Task: estimate the DFT-PBEsol result for Cd1 Pb1 Sn2 Te4 [#10] (under uniaxial strain of -0.8% in the [001] direction).
Answer: elastic strain energy 0.274 meV/atom and uniaxial stress σ (positive in tension) -0.356 GPa

Q: What does DFT-PBEsol give for Cl6 K3 Sc1 [#148] (under uniaxial strain of +2.4% in the [0001] direction)?
A: The elastic strain energy is 0.900 meV/atom and the uniaxial stress σ (positive in tension) is 0.403 GPa.

Task: estimate the PET-OMat-S (machine-learned potential) result for L21 Co<sub>2</sub>MnGa (under uniaxial strain of +4.5% in the [111] direction).
Answer: elastic strain energy 20.73 meV/atom and uniaxial stress σ (positive in tension) 11.87 GPa

Q: What does GFN1-xTB (tight binding) give for 2H-SiC [P63mc] (+1% uniaxial strain along [11-20])?
A: The elastic strain energy is 1.229 meV/atom and the uniaxial stress σ (positive in tension) is 3.475 GPa.

Task: estimate the MS2 result for Ge2 Si1 [#164] (-1.5% (0001) biaxial strain).
Answer: elastic strain energy 6.600 meV/atom and average in-plane stress (σ<sub>xx</sub> + σ<sub>yy</sub>)/2 (tensile > 0) -3.216 GPa

Q: What does DFT (r2SCAN) give for ordered Ga<sub>0.75</sub>Al<sub>0.25</sub>P [#115] (-1.5% (001) biaxial strain)?
A: The elastic strain energy is 4.509 meV/atom and the average in-plane stress (σ<sub>xx</sub> + σ<sub>yy</sub>)/2 (tensile > 0) is -2.340 GPa.

Q: What does optB86b-vdW give for ordered Zr<sub>0.5</sub>Ti<sub>0.5</sub>S<sub>3</sub> [#6] (+5.4% shear, axes [010] and [001])?
A: The elastic strain energy is 3.617 meV/atom and the shear stress τ is 1.053 GPa.

Task: estimate the r²SCAN+D3(BJ)+SOC result for Al3 In1 N5 Sc1 [#160] (under uniaxial strain of +1.2% in the [0001] direction).
Answer: elastic strain energy 1.867 meV/atom and uniaxial stress σ (positive in tension) 4.137 GPa

Q: What does rigid-ion Morse (force field) give for ZrTiO4 [C2] (-3% biaxial strain in the (001) plane) (remark: doubtful)?
A: The elastic strain energy is 30.96 meV/atom and the average in-plane stress (σ<sub>xx</sub> + σ<sub>yy</sub>)/2 (tensile > 0) is -12.85 GPa.

Task: estimate the DFT (r2SCAN) result for In2 N4 Sn1 Zn1 [#82] (+4.5% shear, axes [100] and [001]).
Answer: elastic strain energy 8.486 meV/atom and shear stress τ 4.154 GPa

Task: estimate the DFT (LDA) result for scheelite calcium tungstate (-0.75% (001) biaxial strain).
Answer: elastic strain energy 1.122 meV/atom and average in-plane stress (σ<sub>xx</sub> + σ<sub>yy</sub>)/2 (tensile > 0) -1.681 GPa

Task: estimate the DFT (r2SCAN) result for Cd2 S3 Se3 Zn4 [#156] (-0.5% (10-10) biaxial strain).
Answer: elastic strain energy 0.393 meV/atom and average in-plane stress (σ<sub>xx</sub> + σ<sub>yy</sub>)/2 (tensile > 0) -0.553 GPa

Q: What does DFT-PBEsol give for Be1 Hg3 S2 Se2 [#42] (+1% (001) biaxial strain)?
A: The elastic strain energy is 0.872 meV/atom and the average in-plane stress (σ<sub>xx</sub> + σ<sub>yy</sub>)/2 (tensile > 0) is 0.591 GPa.

Task: estimate the DFT-PBEsol result for alpha-magnesium sesquicarbide (-2.4% (001) biaxial strain).
Answer: elastic strain energy 8.757 meV/atom and average in-plane stress (σ<sub>xx</sub> + σ<sub>yy</sub>)/2 (tensile > 0) -4.562 GPa

Task: estimate the Tersoff (force field) result for bromellite (beryllium oxide) (+2% (10-10) biaxial strain).
Answer: elastic strain energy 9.204 meV/atom and average in-plane stress (σ<sub>xx</sub> + σ<sub>yy</sub>)/2 (tensile > 0) 9.642 GPa

Q: What does PET-MAD-S 1.6 (machine-learned potential) give for As1 P1 Pd1 Rb2 [#11] (-1.2% (001) biaxial strain)?
A: The elastic strain energy is 0.800 meV/atom and the average in-plane stress (σ<sub>xx</sub> + σ<sub>yy</sub>)/2 (tensile > 0) is -0.335 GPa.

Q: What does DFT-PBEsol give for ordered Sn<sub>0.1</sub>Ge<sub>0.3</sub>Si<sub>0.6</sub> [#160] (+1.2% (0001) biaxial strain)?
A: The elastic strain energy is 3.381 meV/atom and the average in-plane stress (σ<sub>xx</sub> + σ<sub>yy</sub>)/2 (tensile > 0) is 2.030 GPa.

Q: What does PET-OMat-S (machine-learned potential) give for ferroelectric LiTaO3 [R3c] (+3% uniaxial strain along [0001])?
A: The elastic strain energy is 6.635 meV/atom and the uniaxial stress σ (positive in tension) is 6.459 GPa.

Q: What does MACE-MPA-0+D3(BJ) (machine-learned potential) give for Mg2CdZnO4 [I-42m] (+2.4% biaxial strain in the (001) plane, other dimensions held)?
A: The elastic strain energy is 10.39 meV/atom and the average in-plane stress (σ<sub>xx</sub> + σ<sub>yy</sub>)/2 (tensile > 0) is 5.047 GPa.

Task: estimate the DFT (r2SCAN) result for Al2 In2 P3 Sb1 [#160] (-1% (11-20) biaxial strain).
Answer: elastic strain energy 2.225 meV/atom and average in-plane stress (σ<sub>xx</sub> + σ<sub>yy</sub>)/2 (tensile > 0) -1.425 GPa

Q: What does DFT-PBEsol give for Cd2 Hg1 Mg1 Se4 [#121] (+1.2% (001) biaxial strain)?
A: The elastic strain energy is 1.005 meV/atom and the average in-plane stress (σ<sub>xx</sub> + σ<sub>yy</sub>)/2 (tensile > 0) is 0.479 GPa.

Q: What does DFT-PBEsol give for ordered In<sub>0.6</sub>Al<sub>0.4</sub>P [#119] (-2% (001) biaxial strain)?
A: The elastic strain energy is 6.156 meV/atom and the average in-plane stress (σ<sub>xx</sub> + σ<sub>yy</sub>)/2 (tensile > 0) is -2.162 GPa.

Task: estimate the DFT-PBEsol result for ordered Ge<sub>0.5</sub>Si<sub>0.5</sub>C [#160] (under uniaxial strain of -0.5% in the [0001] direction).
Answer: elastic strain energy 0.430 meV/atom and uniaxial stress σ (positive in tension) -2.305 GPa

Q: What does OFR2 give for Cd1 O3 Sr2 [#44] (+1.6% (001) biaxial strain)?
A: The elastic strain energy is 4.457 meV/atom and the average in-plane stress (σ<sub>xx</sub> + σ<sub>yy</sub>)/2 (tensile > 0) is 2.921 GPa.